Calculated properties

| Formula | System | Functional | Remark | Result |
|---|---|---|---|---|
| stack of GeO2 on Ge(001) (model 2) | interface 2 | TASK | one small model of the interface; the same calculation in HSE06 missed its lab check | valence band offset (VBM of Ge less that of amorphous GeO2) 2.93 eV; conduction band offset (CBM of amorphous GeO2 less that of Ge) 1.57 eV |
| amorphous InGaZnO4 | O atom (bonded to 3 In and 1 Ga; 3.08 Å from the defect) at an O vacancy (charge 0; the missing O was bonded to 1 In, 1 Ga and 1 Zn; nearest metals Ga at 1.8 Å, In at 2.1 Å, Zn at 2.4 Å, Ga at 2.8 Å and Ga at 3.2 Å) | r²SCAN | such values missed their lab check; a learned potential made the glass; it may ionize in a larger cell | quadrupole coupling C_Q of ¹⁷O -1.13 MHz; field-gradient asymmetry η 0.74 |